Calculated properties

When interstitial Ni atom at the Ga-type core of a perfect 60-degree dislocation in GaP (No. 216) (Burgers vector 1/2⟨110⟩, line along ⟨110⟩, glide plane (111), core structure: glide set, with a 5/7 ring and a single period, one defect per 15.4 Å of line) is calculated with DFT-r2SCAN, the shortest interatomic distance to Ni at the core in charge state 0 is 2.36 Å, the Loewdin partial charge of the nickel atom at the dislocation core, for overall defect charge 0 is 0.57 e, the distance from the dislocation core center to the most stable site, q = 0 is 1.3 Å and the percentage excess in Voronoi volume, in the pristine core, at its preferred site in charge state 0 is 10.8 %.
We ran DFT-r2SCAN on interstitial Ni in amorphous TiO2 (q = +3, average of the lowest-energy sites of the cells) (remark: this method missed its lab check; a learned potential made the glass) and found that its minimum interatomic distance to Ni is 1.85 Å.
When Ni on Si's site at the perfect 60° dislocation in Si (Fd-3m) (Burgers vector 1/2⟨110⟩, line along ⟨110⟩, glide plane (111), core structure: glide set, with a 5/7 ring and its core atoms paired along the line, one defect per 15.4 Å of line) is calculated with DFT-r2SCAN, the nearest-neighbor distance of Ni in bulk, q = -1 is 2.25 Å, the net charge on the nickel atom from Löwdin population analysis, for the bulk defect with total charge -1 is 0.61 e and the local magnetic moment of Ni in the bulk host, charge state -1 (Hirshfeld partitioning) is 1.00 μB.